First-principles data

With r2SCAN, we obtain for Zn2CdOTe2 [Imm2, No. 44] a highest zone-centre vibration of the computed cell of 363.9 cm⁻¹. Calculations on Zn5CdSTe4Se [Cm, No. 8] with HSE06 yield a highest zone-centre vibration of the computed cell of 290.2 cm⁻¹ and an energy of mixing from CdZn5SSe5 and CdZn5STe5 in the Cm structure of 10.54 meV/atom. Calculations on GaNaFr2Cl6 [Fm-3m, No. 225] with r2SCAN yield a highest zone-centre vibration of the computed cell of 282.2 cm⁻¹. Calculations on AgYSr2Se4 [P2/m, No. 10] with HSE06 yield a highest zone-centre vibration of the computed cell of 194.4 cm⁻¹. With PBEsol, we obtain for Hg2Cd3Se3Te2 [Cm, No. 8] a highest zone-centre vibration of the computed cell of 185.0 cm⁻¹. With HSE06+D3(BJ), we obtain for LaSe2Cl2 [C2/m] a highest zone-centre vibration of the computed cell of 350.9 cm⁻¹. With r2SCAN, we obtain for Ge2C3 [C2/m] a highest zone-centre vibration of the computed cell of 929.2 cm⁻¹. Calculations on Lu2O2HF [R3m] with r2SCAN yield a highest zone-centre vibration of the computed cell of 1051 cm⁻¹ and an energy of mixing from LuOH and LuOF in the R-3m structure of 14.16 meV/atom. Calculations on AgSbS3 [Cmcm] with MACE-MPA-0 (machine-learned potential) yield a highest zone-centre vibration of the computed cell of 433.1 cm⁻¹. Calculations on ordered Cd0.5Zn0.5Te [Pmc2_1, No. 26] with r2SCAN yield a highest zone-centre vibration of the computed cell of 176.1 cm⁻¹. With r²SCAN+D3(BJ), we obtain for NbTaLi2O6 [P1, No. 1] a highest zone-centre vibration of the computed cell of 795.4 cm⁻¹ and an energy of mixing from LiTaO3 and LiNbO3 in the P-1 structure of 0.797 meV/atom. Calculations on AlIn3N2P2 [Amm2, No. 38] with r2SCAN yield a highest zone-centre vibration of the computed cell of 498.1 cm⁻¹. With SevenNet-0+D3(BJ) (machine-learned potential), we obtain for SeIBr [P1] (remark: doubtful: it relaxed to a cell whose proportions differ from the given one's by over 8%) a highest zone-centre vibration of the computed cell of 229.0 cm⁻¹. Calculations on Al3FeMn [Cmcm, No. 63] with PET-OMat-S (machine-learned potential) yield a highest zone-centre vibration of the computed cell of 389.9 cm⁻¹ and an energy of mixing from Fe2Al3 and Mn2Al3 in the I4/mmm structure of 24.55 meV/atom. With PBEsol, we obtain for ScYS4 [P-1, No. 2] a highest zone-centre vibration of the computed cell of 507.8 cm⁻¹ and an energy of mixing from YS2 and ScS2 in the C2/m structure of 12.71 meV/atom. Calculations on Al2ZnAu2Sr [C2/m, No. 12] with PET-OMat-S (machine-learned potential) yield a highest zone-centre vibration of the computed cell of 282.1 cm⁻¹. With r²SCAN+D4, we obtain for ZnMgBa6O8 [R32, No. 155] a highest zone-centre vibration of the computed cell of 653.2 cm⁻¹ and an energy of mixing from Ba3ZnO4 and Ba3MgO4 in the R-3c structure of 0.060 meV/atom. With SevenNet-l3i5 (machine-learned potential), we obtain for Ag3Ti [I4/mmm, No. 139] (remark: doubtful: it relaxed to a cell whose proportions differ from the given one's by over 8%) a highest zone-centre vibration of the computed cell of 199.3 cm⁻¹. Calculations on ZnAuAgGeSe4 [I-4, No. 82] with PBEsol yield a highest zone-centre vibration of the computed cell of 246.8 cm⁻¹. Calculations on c-BN with B3LYP yield a highest zone-centre vibration of the computed cell of 1168 cm⁻¹. Calculations on Cu2Mg2AsP [Imma, No. 74] with r2SCAN yield a highest zone-centre vibration of the computed cell of 312.8 cm⁻¹ and an energy of mixing from MgCuAs and MgCuP in the P4/nmm structure of 4.667 meV/atom. Calculations on Ga2Rh3Fe [P4/mmm, No. 123] with PET-OMat-S (machine-learned potential) yield a highest zone-centre vibration of the computed cell of 248.5 cm⁻¹. Calculations on MgCaSr2O4 [I-4m2, No. 119] with PBEsol+D3(BJ) yield a highest zone-centre vibration of the computed cell of 431.7 cm⁻¹. With r2SCAN, we obtain for MoSe3 [Im-3, No. 204] a highest zone-centre vibration of the computed cell of 257.2 cm⁻¹.